- hexagonal HfCoAl(10-10) surface [P-62m], 17.7-Å-thick slab: SCAN+rVV10 (remark: doubtful: it includes the strain energy of another functional's geometry) surface energy γ 2.58 J m⁻²
- Sr2Rh [Fm-3m], (110) surface, 10.2 Å film: SevenNet-l3i5 (machine-learned potential) surface energy γ 0.26 J m⁻²